Relaxed structures from a DFT study of these cases:
- the etch step (*Si)2(*SiH)Si(OH) + H2O2(g) → (*Si)(*SiH)Si(OH)2 + *Si(OH) (H2O2 breaking the Si-Si back bond) on Si(100)-(2×1), with one H on each dimer atom
- the etch step H2O2(g) → H2O (near the surface, with no covalent bond to it) + O (on the site's neighbour Si and the site's own Si), with the surface's Si-Si (the named bond) parted (the first reaction of H2O2 near the Si-Si back bond of (*Si)2(*SiH)Si(OH)) on Si(100)-(2×1), with one H on each dimer atom

They can include metastable forms, forms that only their symmetry keeps from distorting, and reference structures, such as a clean host or a free molecule. Many lattices were held, and may come from another functional. Learned potentials proposed many of the starting structures, and made any amorphous part.

A slab (26 H, 3 O and 56 Si atoms), relaxed in r2SCAN+rVV10 with the first 32 atoms held:
85
Lattice="10.8715 0 0 0 10.8715 0 0 0 27.5" pbc="T T F"
H 0.806 0.806 6.005
H 6.239 0.804 6
H 1.912 1.912 6.005
H 7.35 1.914 6
H 3.524 3.524 6.005
H 8.957 3.522 6
H 4.63 4.63 6.005
H 10.068 4.632 6
H 0.804 6.239 6
H 6.242 6.242 6.005
H 7.348 7.348 6.005
H 1.914 7.35 6
H 3.522 8.957 6
H 8.959 8.959 6.005
H 4.632 10.068 6
H 10.066 10.066 6.005
Si 0 0 6.928
Si 5.436 0 6.928
Si 2.718 2.718 6.928
Si 8.154 2.718 6.928
Si 0 5.436 6.928
Si 5.436 5.436 6.928
Si 2.718 8.154 6.928
Si 8.154 8.154 6.928
Si 4.077 1.359 8.287
Si 9.513 1.359 8.287
Si 1.359 4.077 8.287
Si 6.795 4.077 8.287
Si 4.077 6.795 8.287
Si 9.513 6.795 8.287
Si 1.359 9.513 8.287
Si 6.795 9.513 8.287
Si 8.131 0.023 9.641
Si 5.46 2.696 9.642
Si 10.849 2.74 9.642
Si 8.172 5.413 9.643
Si 2.695 5.46 9.642
Si 0.027 8.129 9.64
Si 5.411 8.177 9.642
Si 2.741 10.848 9.641
Si 1.36 1.357 10.914
Si 4.078 4.078 10.914
Si 6.787 6.792 10.919
Si 9.519 9.513 10.909
Si 6.796 1.36 11.08
Si 9.51 4.076 11.078
Si 1.363 6.797 11.082
Si 4.075 9.512 11.081
Si 2.727 2.711 12.224
Si 5.428 5.433 12.244
Si 8.161 8.15 12.216
Si 0.005 10.867 12.231
Si 5.434 0.002 12.478
Si 8.157 2.715 12.483
Si 0.001 5.434 12.472
Si 2.719 8.157 12.489
Si 9.596 1.281 13.72
Si 4.002 1.432 13.726
Si 1.43 3.991 13.701
Si 6.718 4.144 13.724
Si 4.136 6.715 13.744
Si 9.442 6.871 13.712
Si 6.885 9.443 13.699
Si 1.287 9.593 13.731
Si 0.511 2.211 14.94
Si 4.929 3.221 14.943
Si 7.659 5.934 14.929
Si 5.968 7.645 14.9
Si 10.365 8.659 14.937
Si 8.665 10.363 14.935
Si 2.214 0.509 14.952
Si 3.193 4.908 14.953
H 2.592 0.141 16.345
H 0.127 2.601 16.326
H 5.301 2.849 16.341
H 8.024 5.579 16.332
H 5.671 8.071 16.309
H 10.728 8.273 16.332
H 8.275 10.734 16.327
O 2.606 5.267 16.463
H 2.103 7.245 16.629
O 2.538 8.042 16.987
H 3.201 5.718 17.093
H 4.367 7.732 17.339
O 3.57 7.409 17.798

A slab (26 H, 3 O and 56 Si atoms), relaxed in r2SCAN+rVV10 with the first 32 atoms held:
85
Lattice="10.8715 0 0 0 10.8715 0 0 0 27.5" pbc="T T F"
H 0.806 0.806 6.005
H 6.239 0.804 6
H 1.912 1.912 6.005
H 7.35 1.914 6
H 3.524 3.524 6.005
H 8.957 3.522 6
H 4.63 4.63 6.005
H 10.068 4.632 6
H 0.804 6.239 6
H 6.242 6.242 6.005
H 7.348 7.348 6.005
H 1.914 7.35 6
H 3.522 8.957 6
H 8.959 8.959 6.005
H 4.632 10.068 6
H 10.066 10.066 6.005
Si 0 0 6.928
Si 5.436 0 6.928
Si 2.718 2.718 6.928
Si 8.154 2.718 6.928
Si 0 5.436 6.928
Si 5.436 5.436 6.928
Si 2.718 8.154 6.928
Si 8.154 8.154 6.928
Si 4.077 1.359 8.287
Si 9.513 1.359 8.287
Si 1.359 4.077 8.287
Si 6.795 4.077 8.287
Si 4.077 6.795 8.287
Si 9.513 6.795 8.287
Si 1.359 9.513 8.287
Si 6.795 9.513 8.287
Si 8.131 0.023 9.642
Si 5.46 2.694 9.642
Si 10.849 2.741 9.642
Si 8.175 5.413 9.642
Si 2.695 5.459 9.642
Si 0.025 8.13 9.641
Si 5.411 8.177 9.642
Si 2.741 10.85 9.642
Si 1.36 1.361 10.917
Si 4.077 4.076 10.912
Si 6.79 6.793 10.915
Si 9.516 9.512 10.913
Si 6.796 1.358 11.082
Si 9.512 4.076 11.079
Si 1.361 6.796 11.082
Si 4.076 9.514 11.08
Si 2.725 2.717 12.231
Si 5.434 5.43 12.232
Si 8.154 8.153 12.222
Si 0.006 10.867 12.23
Si 8.159 2.715 12.481
Si 10.87 5.436 12.476
Si 2.72 8.156 12.483
Si 5.436 10.869 12.481
Si 9.596 1.28 13.719
Si 4.003 1.432 13.724
Si 1.43 3.999 13.715
Si 6.722 4.148 13.72
Si 4.153 6.72 13.722
Si 9.435 6.87 13.713
Si 6.874 9.433 13.715
Si 1.288 9.59 13.729
Si 2.215 0.507 14.949
Si 0.512 2.208 14.94
Si 4.932 3.224 14.934
Si 3.213 4.926 14.935
Si 7.648 5.942 14.932
Si 5.948 7.646 14.936
Si 10.361 8.66 14.931
Si 8.661 10.364 14.934
H 2.592 0.138 16.343
H 0.127 2.59 16.33
H 5.298 2.861 16.337
H 8.028 5.567 16.326
H 5.583 8.026 16.33
H 10.723 8.274 16.328
H 8.285 10.737 16.33
O 2.679 5.329 16.465
H 2.068 7.199 16.725
H 3.326 5.735 17.066
O 2.39 8.03 17.13
O 3.471 7.497 17.948
H 3.076 7.571 18.828

A slab (26 H, 3 O and 56 Si atoms), relaxed in r2SCAN+rVV10 with the first 32 atoms held:
85
Lattice="10.8715 0 0 0 10.8715 0 0 0 27.5" pbc="T T F"
H 0.806 0.806 6.005
H 6.239 0.804 6
H 1.912 1.912 6.005
H 7.35 1.914 6
H 3.524 3.524 6.005
H 8.957 3.522 6
H 4.63 4.63 6.005
H 10.068 4.632 6
H 0.804 6.239 6
H 6.242 6.242 6.005
H 7.348 7.348 6.005
H 1.914 7.35 6
H 3.522 8.957 6
H 8.959 8.959 6.005
H 4.632 10.068 6
H 10.066 10.066 6.005
Si 0 0 6.928
Si 5.436 0 6.928
Si 2.718 2.718 6.928
Si 8.154 2.718 6.928
Si 0 5.436 6.928
Si 5.436 5.436 6.928
Si 2.718 8.154 6.928
Si 8.154 8.154 6.928
Si 4.077 1.359 8.287
Si 9.513 1.359 8.287
Si 1.359 4.077 8.287
Si 6.795 4.077 8.287
Si 4.077 6.795 8.287
Si 9.513 6.795 8.287
Si 1.359 9.513 8.287
Si 6.795 9.513 8.287
Si 8.131 0.022 9.642
Si 5.46 2.692 9.641
Si 10.85 2.741 9.642
Si 8.176 5.413 9.64
Si 2.694 5.46 9.642
Si 0.024 8.13 9.642
Si 5.411 8.177 9.642
Si 2.741 10.851 9.642
Si 1.359 1.359 10.918
Si 4.078 4.075 10.91
Si 6.793 6.794 10.913
Si 9.514 9.513 10.914
Si 6.795 1.356 11.081
Si 9.513 4.078 11.078
Si 1.363 6.799 11.082
Si 4.072 9.512 11.081
Si 2.724 2.719 12.231
Si 5.436 5.43 12.225
Si 8.153 8.153 12.226
Si 0.007 10.863 12.232
Si 8.16 2.714 12.476
Si -0.001 5.442 12.476
Si 2.717 8.158 12.489
Si 5.435 10.865 12.48
Si 9.593 1.28 13.713
Si 3.999 1.425 13.722
Si 1.428 4.004 13.716
Si 6.729 4.151 13.711
Si 4.162 6.724 13.715
Si 9.437 6.876 13.719
Si 6.868 9.43 13.719
Si 1.284 9.587 13.74
Si 2.207 0.509 14.947
Si 0.507 2.212 14.935
Si 4.944 3.213 14.921
Si 3.238 4.914 14.914
Si 7.651 5.941 14.931
Si 5.948 7.639 14.944
Si 10.353 8.668 14.945
Si 8.653 10.369 14.929
H 2.583 0.157 16.346
H 0.123 2.593 16.326
H 5.295 2.872 16.336
H 8.03 5.555 16.323
H 5.588 8.005 16.343
O 2.689 8.126 16.275
H 10.689 8.293 16.349
H 8.274 10.751 16.322
H 2.575 7.158 16.394
O 2.758 5.357 16.471
H 3.414 5.239 17.166
O 3.157 8.482 17.607
H 2.392 8.981 17.926

A slab (26 H, 3 O and 56 Si atoms), relaxed in r2SCAN+rVV10 with the first 32 atoms held:
85
Lattice="10.8715 0 0 0 10.8715 0 0 0 27.5" pbc="T T F"
H 0.806 0.806 6.005
H 6.239 0.804 6
H 1.912 1.912 6.005
H 7.35 1.914 6
H 3.524 3.524 6.005
H 8.957 3.522 6
H 4.63 4.63 6.005
H 10.068 4.632 6
H 0.804 6.239 6
H 6.242 6.242 6.005
H 7.348 7.348 6.005
H 1.914 7.35 6
H 3.522 8.957 6
H 8.959 8.959 6.005
H 4.632 10.068 6
H 10.066 10.066 6.005
Si 0 0 6.928
Si 5.436 0 6.928
Si 2.718 2.718 6.928
Si 8.154 2.718 6.928
Si 0 5.436 6.928
Si 5.436 5.436 6.928
Si 2.718 8.154 6.928
Si 8.154 8.154 6.928
Si 4.077 1.359 8.287
Si 9.513 1.359 8.287
Si 1.359 4.077 8.287
Si 6.795 4.077 8.287
Si 4.077 6.795 8.287
Si 9.513 6.795 8.287
Si 1.359 9.513 8.287
Si 6.795 9.513 8.287
Si 8.131 0.023 9.642
Si 5.46 2.694 9.641
Si 10.849 2.741 9.642
Si 8.175 5.413 9.641
Si 2.695 5.46 9.642
Si 0.025 8.13 9.641
Si 5.411 8.177 9.642
Si 2.741 10.85 9.641
Si 1.36 1.359 10.916
Si 4.078 4.076 10.912
Si 6.79 6.792 10.914
Si 9.516 9.512 10.912
Si 6.795 1.358 11.081
Si 9.511 4.076 11.078
Si 1.362 6.797 11.082
Si 4.075 9.513 11.08
Si 2.725 2.716 12.229
Si 5.433 5.43 12.232
Si 8.154 8.152 12.22
Si 0.006 10.866 12.231
Si 8.157 2.715 12.48
Si 10.87 5.436 12.474
Si 2.72 8.157 12.485
Si 5.435 10.869 12.479
Si 9.594 1.28 13.717
Si 4.003 1.43 13.723
Si 1.429 3.998 13.712
Si 6.721 4.147 13.719
Si 4.152 6.719 13.724
Si 9.434 6.869 13.71
Si 6.872 9.432 13.711
Si 1.287 9.59 13.732
Si 2.214 0.508 14.949
Si 0.51 2.209 14.937
Si 4.932 3.222 14.934
Si 3.211 4.922 14.935
Si 7.648 5.941 14.93
Si 5.949 7.645 14.935
Si 10.356 8.66 14.93
Si 8.658 10.364 14.93
H 2.59 0.146 16.345
H 0.125 2.593 16.327
H 5.297 2.859 16.337
H 8.031 5.567 16.324
H 5.59 8.028 16.329
H 10.707 8.276 16.329
H 8.282 10.736 16.326
O 2.666 5.323 16.461
H 2.079 7.216 16.601
O 2.42 8.065 16.95
H 3.301 5.747 17.061
O 3.449 7.559 17.85
H 3.023 7.717 18.705

A slab (26 H, 3 O and 56 Si atoms), relaxed in r2SCAN+rVV10 with the first 32 atoms held:
85
Lattice="10.8715 0 0 0 10.8715 0 0 0 27.5" pbc="T T F"
H 0.806 0.806 6.005
H 6.239 0.804 6
H 1.912 1.912 6.005
H 7.35 1.914 6
H 3.524 3.524 6.005
H 8.957 3.522 6
H 4.63 4.63 6.005
H 10.068 4.632 6
H 0.804 6.239 6
H 6.242 6.242 6.005
H 7.348 7.348 6.005
H 1.914 7.35 6
H 3.522 8.957 6
H 8.959 8.959 6.005
H 4.632 10.068 6
H 10.066 10.066 6.005
Si 0 0 6.928
Si 5.436 0 6.928
Si 2.718 2.718 6.928
Si 8.154 2.718 6.928
Si 0 5.436 6.928
Si 5.436 5.436 6.928
Si 2.718 8.154 6.928
Si 8.154 8.154 6.928
Si 4.077 1.359 8.287
Si 9.513 1.359 8.287
Si 1.359 4.077 8.287
Si 6.795 4.077 8.287
Si 4.077 6.795 8.287
Si 9.513 6.795 8.287
Si 1.359 9.513 8.287
Si 6.795 9.513 8.287
Si 2.725 0.016 9.623
Si 8.126 0.024 9.636
Si 5.443 2.7 9.646
Si 2.695 5.45 9.643
Si 0.034 8.105 9.64
Si 5.422 8.17 9.63
Si 10.851 2.746 9.655
Si 8.189 5.406 9.66
Si 1.364 1.383 10.946
Si 4.042 4.057 10.939
Si 6.781 6.776 10.925
Si 9.509 9.488 10.878
Si 4.097 9.57 10.997
Si 6.793 1.374 11.07
Si 9.548 4.085 11.125
Si 1.37 6.767 11.097
Si 5.398 5.415 12.245
Si 8.172 8.126 12.212
Si 10.848 10.854 12.185
Si 2.71 2.725 12.323
Si 2.741 8.237 12.351
Si 8.133 2.733 12.479
Si 5.445 10.865 12.454
Si 0.073 5.394 12.585
Si 4.216 6.917 13.597
Si 1.264 9.551 13.647
Si 9.527 1.224 13.657
Si 4.018 1.385 13.737
Si 6.686 4.155 13.746
Si 9.442 6.845 13.722
Si 6.903 9.441 13.675
Si 1.429 3.888 13.933
O 3.152 6.128 14.617
Si 2.169 0.431 14.882
Si 0.392 2.057 14.927
Si 7.637 5.951 14.943
Si 5.99 7.696 14.906
Si 10.365 8.646 14.912
Si 8.659 10.341 14.913
Si 5.05 3.065 15.042
H 2.988 6.546 15.479
Si 2.996 4.066 15.773
H 2.538 0.021 16.277
H 10.829 2.348 16.321
H 5.671 2.453 16.26
H 8 5.587 16.345
H 5.525 8.078 16.274
H 10.777 8.291 16.303
H 8.278 10.734 16.301
H 2.925 2.002 16.832
O 2.593 2.901 16.914
O 2.89 5.342 16.852
H 2.737 5.009 17.743

A slab (26 H, 3 O and 56 Si atoms), relaxed in r2SCAN+rVV10 with the first 32 atoms held:
85
Lattice="10.8715 0 0 0 10.8715 0 0 0 27.5" pbc="T T F"
H 0.806 0.806 6.005
H 6.239 0.804 6
H 1.912 1.912 6.005
H 7.35 1.914 6
H 3.524 3.524 6.005
H 8.957 3.522 6
H 4.63 4.63 6.005
H 10.068 4.632 6
H 0.804 6.239 6
H 6.242 6.242 6.005
H 7.348 7.348 6.005
H 1.914 7.35 6
H 3.522 8.957 6
H 8.959 8.959 6.005
H 4.632 10.068 6
H 10.066 10.066 6.005
Si 0 0 6.928
Si 5.436 0 6.928
Si 2.718 2.718 6.928
Si 8.154 2.718 6.928
Si 0 5.436 6.928
Si 5.436 5.436 6.928
Si 2.718 8.154 6.928
Si 8.154 8.154 6.928
Si 4.077 1.359 8.287
Si 9.513 1.359 8.287
Si 1.359 4.077 8.287
Si 6.795 4.077 8.287
Si 4.077 6.795 8.287
Si 9.513 6.795 8.287
Si 1.359 9.513 8.287
Si 6.795 9.513 8.287
Si 8.131 0.022 9.641
Si 5.46 2.695 9.641
Si 10.849 2.741 9.64
Si 8.172 5.415 9.642
Si 2.694 5.462 9.642
Si 0.025 8.131 9.641
Si 5.41 8.176 9.642
Si 2.741 10.847 9.641
Si 1.357 1.357 10.912
Si 4.079 4.08 10.911
Si 6.787 6.792 10.918
Si 9.516 9.514 10.913
Si 6.794 1.356 11.078
Si 9.512 4.078 11.075
Si 1.363 6.801 11.083
Si 4.07 9.505 11.082
Si 2.724 2.715 12.217
Si 5.426 5.434 12.24
Si 8.156 8.151 12.22
Si 0.008 10.866 12.232
Si 8.158 2.714 12.472
Si 10.87 5.441 12.472
Si 2.713 8.158 12.499
Si 5.433 10.863 12.473
Si 9.586 1.277 13.712
Si 3.998 1.424 13.708
Si 1.433 4.002 13.7
Si 6.726 4.145 13.711
Si 4.144 6.72 13.748
Si 9.443 6.879 13.714
Si 6.875 9.434 13.709
Si 1.279 9.591 13.745
Si 2.204 0.523 14.941
Si 0.502 2.218 14.919
Si 4.941 3.202 14.914
Si 3.232 4.902 14.93
Si 7.666 5.926 14.928
Si 5.971 7.63 14.924
Si 8.658 10.361 14.934
Si 10.361 8.661 14.954
O 2.739 8.292 16.173
H 2.581 0.213 16.349
H 0.132 2.605 16.315
H 5.291 2.846 16.324
H 8.037 5.556 16.326
H 5.619 8.021 16.328
H 10.719 8.276 16.346
H 8.263 10.75 16.32
H 3.653 8.558 16.363
O 2.831 5.283 16.521
H 2.642 4.521 17.079
H 2.429 6.833 17.296
O 2.325 7.792 17.473

A slab (26 H, 3 O and 56 Si atoms), relaxed in r2SCAN+rVV10 with the first 32 atoms held:
85
Lattice="10.8715 0 0 0 10.8715 0 0 0 27.5" pbc="T T F"
H 0.806 0.806 6.005
H 6.239 0.804 6
H 1.912 1.912 6.005
H 7.35 1.914 6
H 3.524 3.524 6.005
H 8.957 3.522 6
H 4.63 4.63 6.005
H 10.068 4.632 6
H 0.804 6.239 6
H 6.242 6.242 6.005
H 7.348 7.348 6.005
H 1.914 7.35 6
H 3.522 8.957 6
H 8.959 8.959 6.005
H 4.632 10.068 6
H 10.066 10.066 6.005
Si 0 0 6.928
Si 5.436 0 6.928
Si 2.718 2.718 6.928
Si 8.154 2.718 6.928
Si 0 5.436 6.928
Si 5.436 5.436 6.928
Si 2.718 8.154 6.928
Si 8.154 8.154 6.928
Si 4.077 1.359 8.287
Si 9.513 1.359 8.287
Si 1.359 4.077 8.287
Si 6.795 4.077 8.287
Si 4.077 6.795 8.287
Si 9.513 6.795 8.287
Si 1.359 9.513 8.287
Si 6.795 9.513 8.287
Si 8.128 0.024 9.64
Si 5.45 2.699 9.644
Si 10.857 2.736 9.638
Si 8.172 5.416 9.629
Si 2.698 5.457 9.643
Si 0.032 8.121 9.638
Si 5.409 8.179 9.643
Si 2.738 10.857 9.655
Si 1.37 1.383 10.945
Si 4.082 4.09 10.93
Si 6.798 6.795 10.906
Si 9.523 9.51 10.895
Si 9.501 4.067 11.048
Si 6.778 1.354 11.075
Si 1.367 6.786 11.088
Si 4.067 9.505 11.091
Si 5.457 5.439 12.237
Si 8.154 8.165 12.207
Si 0.017 10.848 12.218
Si 2.72 2.768 12.282
Si 10.839 5.427 12.449
Si 5.416 0.006 12.489
Si 8.16 2.704 12.45
Si 2.724 8.136 12.506
Si 9.544 1.22 13.673
Si 1.263 3.932 13.744
Si 6.768 4.149 13.703
Si 4.229 6.758 13.735
Si 9.436 6.877 13.689
Si 6.873 9.44 13.699
Si 1.297 9.583 13.732
Si 3.988 1.448 13.751
Si 0.403 2.118 14.925
Si 7.677 5.947 14.927
Si 6.004 7.671 14.939
Si 10.355 8.66 14.914
Si 8.639 10.344 14.922
Si 2.185 0.509 14.962
Si 5.052 3.169 14.963
O 2.029 4.737 14.978
Si 3.611 5.067 15.227
H 0.016 2.55 16.301
H 5.526 2.728 16.314
H 8.075 5.569 16.316
H 5.639 8.048 16.333
H 10.702 8.27 16.319
H 8.268 10.748 16.31
H 2.543 0.162 16.365
O 2.773 8.208 16.369
H 1.839 8.239 16.606
O 3.764 5.618 16.787
H 3.107 7.396 16.781
H 4.046 4.987 17.455

A slab (26 H, 3 O and 56 Si atoms), relaxed in r2SCAN+rVV10 with the first 32 atoms held:
85
Lattice="10.8715 0 0 0 10.8715 0 0 0 27.5" pbc="T T F"
H 0.806 0.806 6.005
H 6.239 0.804 6
H 1.912 1.912 6.005
H 7.35 1.914 6
H 3.524 3.524 6.005
H 8.957 3.522 6
H 4.63 4.63 6.005
H 10.068 4.632 6
H 0.804 6.239 6
H 6.242 6.242 6.005
H 7.348 7.348 6.005
H 1.914 7.35 6
H 3.522 8.957 6
H 8.959 8.959 6.005
H 4.632 10.068 6
H 10.066 10.066 6.005
Si 0 0 6.928
Si 5.436 0 6.928
Si 2.718 2.718 6.928
Si 8.154 2.718 6.928
Si 0 5.436 6.928
Si 5.436 5.436 6.928
Si 2.718 8.154 6.928
Si 8.154 8.154 6.928
Si 4.077 1.359 8.287
Si 9.513 1.359 8.287
Si 1.359 4.077 8.287
Si 6.795 4.077 8.287
Si 4.077 6.795 8.287
Si 9.513 6.795 8.287
Si 1.359 9.513 8.287
Si 6.795 9.513 8.287
Si 8.131 0.022 9.641
Si 5.458 2.693 9.641
Si 10.849 2.743 9.642
Si 8.177 5.413 9.641
Si 2.694 5.458 9.642
Si 0.024 8.127 9.64
Si 5.413 8.177 9.642
Si 2.741 10.853 9.642
Si 1.363 1.367 10.918
Si 4.076 4.076 10.915
Si 6.797 6.795 10.914
Si 9.512 9.506 10.91
Si 6.794 1.358 11.08
Si 9.512 4.078 11.08
Si 1.357 6.791 11.082
Si 4.077 9.515 11.078
Si 2.721 2.725 12.243
Si 5.442 5.428 12.224
Si 8.158 8.149 12.233
Si 0.004 10.865 12.215
Si 8.151 2.721 12.477
Si 10.867 5.435 12.487
Si 2.719 8.153 12.472
Si 5.439 10.868 12.481
Si 9.581 1.269 13.697
Si 4.01 1.435 13.724
Si 1.437 4.017 13.741
Si 6.721 4.153 13.725
Si 4.162 6.723 13.701
Si 9.434 6.866 13.734
Si 6.872 9.43 13.721
Si 1.282 9.584 13.71
Si 2.218 0.495 14.928
Si 0.508 2.186 14.898
Si 4.934 3.225 14.942
Si 5.942 7.642 14.94
Si 10.366 8.665 14.937
Si 8.661 10.364 14.934
Si 3.244 4.958 14.95
Si 7.644 5.94 14.952
H 2.573 0.129 16.331
H 0.083 2.483 16.308
H 5.305 2.855 16.34
H 8.009 5.56 16.345
H 5.55 8.025 16.327
H 10.752 8.311 16.334
H 8.293 10.753 16.327
O 2.88 5.546 16.458
H 0.912 6.086 16.565
O 0.094 5.67 16.9
H 2.407 4.962 17.081
H 0.361 3.841 17.297
O 0.682 4.642 17.75

A slab (26 H, 3 O and 56 Si atoms), relaxed in r2SCAN+rVV10 with the first 32 atoms held:
85
Lattice="10.8715 0 0 0 10.8715 0 0 0 27.5" pbc="T T F"
H 0.806 0.806 6.005
H 6.239 0.804 6
H 1.912 1.912 6.005
H 7.35 1.914 6
H 3.524 3.524 6.005
H 8.957 3.522 6
H 4.63 4.63 6.005
H 10.068 4.632 6
H 0.804 6.239 6
H 6.242 6.242 6.005
H 7.348 7.348 6.005
H 1.914 7.35 6
H 3.522 8.957 6
H 8.959 8.959 6.005
H 4.632 10.068 6
H 10.066 10.066 6.005
Si 0 0 6.928
Si 5.436 0 6.928
Si 2.718 2.718 6.928
Si 8.154 2.718 6.928
Si 0 5.436 6.928
Si 5.436 5.436 6.928
Si 2.718 8.154 6.928
Si 8.154 8.154 6.928
Si 4.077 1.359 8.287
Si 9.513 1.359 8.287
Si 1.359 4.077 8.287
Si 6.795 4.077 8.287
Si 4.077 6.795 8.287
Si 9.513 6.795 8.287
Si 1.359 9.513 8.287
Si 6.795 9.513 8.287
Si 8.13 0.023 9.642
Si 5.46 2.693 9.641
Si 10.849 2.742 9.642
Si 8.177 5.412 9.64
Si 2.695 5.458 9.642
Si 0.023 8.13 9.641
Si 5.412 8.177 9.641
Si 2.74 10.852 9.642
Si 1.361 1.364 10.918
Si 4.077 4.074 10.912
Si 6.794 6.793 10.912
Si 9.512 9.512 10.913
Si 6.796 1.358 11.082
Si 9.511 4.076 11.08
Si 1.358 6.793 11.081
Si 4.076 9.515 11.077
Si -0.001 0.001 12.226
Si 2.724 2.72 12.237
Si 5.441 5.426 12.225
Si 8.153 8.152 12.226
Si 8.156 2.718 12.482
Si 0 5.431 12.481
Si 2.719 8.155 12.474
Si 5.436 10.868 12.481
Si 9.593 1.283 13.719
Si 4.007 1.433 13.725
Si 1.438 4.005 13.729
Si 6.718 4.147 13.723
Si 4.155 6.716 13.703
Si 9.43 6.863 13.717
Si 6.87 9.432 13.719
Si 1.284 9.589 13.715
Si 2.212 0.505 14.938
Si 0.509 2.209 14.941
Si 4.929 3.223 14.943
Si 7.642 5.938 14.941
Si 5.94 7.642 14.934
Si 10.352 8.666 14.92
Si 8.655 10.371 14.935
Si 3.228 4.941 14.951
H 2.582 0.113 16.332
H 0.129 2.578 16.336
H 5.304 2.853 16.34
H 8.022 5.566 16.334
H 5.548 8.017 16.325
H 10.705 8.293 16.326
H 8.289 10.739 16.333
O 2.823 5.38 16.496
H 2.949 6.324 16.721
H 1.635 8.279 16.993
O 2.216 7.752 17.57
H 1.402 6.065 17.817
O 1.229 6.925 18.245

A slab (26 H, 3 O and 56 Si atoms), relaxed in r2SCAN+rVV10 with the first 32 atoms held:
85
Lattice="10.8715 0 0 0 10.8715 0 0 0 27.5" pbc="T T F"
H 0.806 0.806 6.005
H 6.239 0.804 6
H 1.912 1.912 6.005
H 7.35 1.914 6
H 3.524 3.524 6.005
H 8.957 3.522 6
H 4.63 4.63 6.005
H 10.068 4.632 6
H 0.804 6.239 6
H 6.242 6.242 6.005
H 7.348 7.348 6.005
H 1.914 7.35 6
H 3.522 8.957 6
H 8.959 8.959 6.005
H 4.632 10.068 6
H 10.066 10.066 6.005
Si 0 0 6.928
Si 5.436 0 6.928
Si 2.718 2.718 6.928
Si 8.154 2.718 6.928
Si 0 5.436 6.928
Si 5.436 5.436 6.928
Si 2.718 8.154 6.928
Si 8.154 8.154 6.928
Si 4.077 1.359 8.287
Si 9.513 1.359 8.287
Si 1.359 4.077 8.287
Si 6.795 4.077 8.287
Si 4.077 6.795 8.287
Si 9.513 6.795 8.287
Si 1.359 9.513 8.287
Si 6.795 9.513 8.287
Si 8.132 0.022 9.642
Si 5.461 2.692 9.64
Si 10.848 2.741 9.642
Si 8.174 5.414 9.64
Si 2.694 5.46 9.642
Si 0.024 8.131 9.642
Si 5.411 8.177 9.643
Si 2.741 10.849 9.641
Si 1.357 1.356 10.914
Si 4.08 4.076 10.909
Si 6.792 6.793 10.916
Si 9.514 9.512 10.915
Si 6.795 1.356 11.081
Si 9.51 4.079 11.076
Si 1.363 6.8 11.082
Si 4.073 9.511 11.081
Si 2.726 2.713 12.22
Si 5.433 5.431 12.231
Si 8.153 8.152 12.227
Si 0.007 10.863 12.233
Si 8.156 2.717 12.477
Si 10.867 5.443 12.471
Si 2.718 8.158 12.492
Si 5.438 10.863 12.479
Si 9.588 1.279 13.713
Si 4.005 1.429 13.715
Si 1.431 4.003 13.695
Si 6.725 4.15 13.717
Si 4.164 6.731 13.725
Si 9.437 6.873 13.72
Si 6.869 9.428 13.721
Si 1.284 9.587 13.741
Si 2.212 0.514 14.936
Si 0.511 2.213 14.918
Si 4.935 3.215 14.926
Si 3.23 4.924 14.904
Si 7.65 5.941 14.934
Si 10.356 8.665 14.947
Si 8.655 10.367 14.934
Si 5.951 7.643 14.957
H 2.584 0.184 16.343
H 0.142 2.603 16.315
H 5.284 2.859 16.335
H 8.035 5.554 16.325
O 2.758 8.189 16.329
H 10.704 8.293 16.349
H 8.278 10.749 16.327
O 2.815 5.452 16.448
H 5.601 8.017 16.353
H 2.706 7.23 16.528
H 2.341 4.832 17.012
O 3.303 8.687 17.584
H 2.553 9.213 17.896

A slab (26 H, 3 O and 56 Si atoms), relaxed in r2SCAN+rVV10 with the first 32 atoms held:
85
Lattice="10.8715 0 0 0 10.8715 0 0 0 27.5" pbc="T T F"
H 0.806 0.806 6.005
H 6.239 0.804 6
H 1.912 1.912 6.005
H 7.35 1.914 6
H 3.524 3.524 6.005
H 8.957 3.522 6
H 4.63 4.63 6.005
H 10.068 4.632 6
H 0.804 6.239 6
H 6.242 6.242 6.005
H 7.348 7.348 6.005
H 1.914 7.35 6
H 3.522 8.957 6
H 8.959 8.959 6.005
H 4.632 10.068 6
H 10.066 10.066 6.005
Si 0 0 6.928
Si 5.436 0 6.928
Si 2.718 2.718 6.928
Si 8.154 2.718 6.928
Si 0 5.436 6.928
Si 5.436 5.436 6.928
Si 2.718 8.154 6.928
Si 8.154 8.154 6.928
Si 4.077 1.359 8.287
Si 9.513 1.359 8.287
Si 1.359 4.077 8.287
Si 6.795 4.077 8.287
Si 4.077 6.795 8.287
Si 9.513 6.795 8.287
Si 1.359 9.513 8.287
Si 6.795 9.513 8.287
Si 8.131 0.023 9.641
Si 5.459 2.694 9.64
Si 10.849 2.742 9.642
Si 8.175 5.414 9.642
Si 2.694 5.459 9.642
Si 0.024 8.129 9.64
Si 5.413 8.176 9.642
Si 2.742 10.85 9.641
Si 1.362 1.362 10.915
Si 4.077 4.076 10.912
Si 6.793 6.793 10.918
Si 9.512 9.509 10.912
Si 6.795 1.359 11.08
Si 9.513 4.079 11.079
Si 1.357 6.794 11.081
Si 4.077 9.513 11.079
Si 2.726 2.717 12.232
Si 5.433 5.431 12.23
Si 8.157 8.15 12.231
Si 0.003 10.867 12.222
Si 8.156 2.72 12.478
Si 10.87 5.433 12.482
Si 2.72 8.151 12.476
Si 5.438 10.87 12.479
Si 9.585 1.274 13.708
Si 4.012 1.437 13.722
Si 1.446 4.011 13.721
Si 6.716 4.145 13.721
Si 4.144 6.711 13.718
Si 9.442 6.871 13.728
Si 6.873 9.435 13.717
Si 1.285 9.585 13.714
Si 2.225 0.495 14.932
Si 0.52 2.19 14.901
Si 4.933 3.225 14.946
Si 7.63 5.954 14.919
Si 5.928 7.653 14.928
Si 10.369 8.663 14.94
Si 8.663 10.362 14.936
Si 3.226 4.935 14.977
H 2.581 0.13 16.334
H 0.131 2.537 16.312
H 5.314 2.84 16.337
H 7.97 5.578 16.331
H 5.564 8.025 16.326
H 10.748 8.295 16.335
H 8.292 10.748 16.33
O 0.053 5.294 16.518
O 2.842 5.33 16.527
H 10.79 4.33 16.589
H 1.89 5.457 16.693
H 9.459 6.081 17.398
O 10.312 5.769 17.745
